Computed values

crystal & space group & system & theory & formation energy [eV per atom] \\
\hline
triclinic In$_{3}$ZnAsSe$_{4}$ & #1 & - & r²SCAN+rVV10 & -0.6 \\
orthorhombic GaNi$_{4}$Ge & #63 & - & r2SCAN & -0.2 \\
ZrFeCo & Imma & - & r2SCAN & -0.2 \\
Bi11In20MoSe48 & P1 & - & r²SCAN+rVV10 & -0.5 \\
monoclinic Al$_{2}$Mg$_{3}$N$_{4}$ & #15 & - & HSE06 & -1.0 \\
Ca3Zn3Te2O12 & Ia-3d & - & r²SCAN+rVV10 & -2.2 \\
monoclinic Nb$_{4}$Ti$_{3}$Ba$_{2}$O$_{18}$ & #14 & - & r2SCAN & -3.2 \\
orthorhombic Tb$_{2}$TeS$_{2}$ & #71 & - & r²SCAN+rVV10 & -2.2 \\
orthorhombic OsYB$_{4}$ & #55 & - & r²SCAN+rVV10 & -0.6 \\
monoclinic W$_{8}$Al$_{7}$FeO$_{32}$ & #8 & - & r²SCAN+U & -2.6 \\
orthorhombic Zn$_{2}$SrO$_{3}$ & #36 & - & HSEsol & -2.0 \\
tetragonal Pd$_{5}$Ge$_{2}$ & #123 & - & r2SCAN & -0.4 \\
trigonal Ga$_{2}$Ca$_{2}$Se$_{2}$S$_{3}$ & #164 & - & vdW-DF-cx & -1.3 \\
Sr2AgScO4 & P4/mmm & - & LDA & -2.8 \\
orthorhombic ZnTi$_{3}$O & #63 & - & r2SCAN & -1.3 \\
triclinic WHf$_{15}$O$_{32}$ & #1 & - & r2SCAN & -3.6 \\
monoclinic VReOF$_{5}$·4H$_{2}$O & #4 & - & r²SCAN+U+rVV10 & -1.7 \\
hexagonal Sn$_{6}$Mn$_{6}$Er & #191 & - & r2SCAN & -0.2 \\
V4Ni2P3 & Amm2 & - & r2SCAN & -0.8 \\
Er2SiI2 & R-3m & - & HSE06+D3 & -1.3 \\
monoclinic MoNb$_{2}$Ti$_{3}$ & #11 & - & r2SCAN & 0.0 \\
hexagonal AlPt$_{2}$Mg$_{4}$Si & #187 & - & r²SCAN+rVV10 & -0.7 \\
rhombohedral ZnAuK$_{2}$ & #160 & - & r²SCAN+rVV10 & -0.1 \\
triclinic Ti$_{6}$Sc$_{30}$N$_{36}$F & #1 & no spin & r2SCAN & -2.1 \\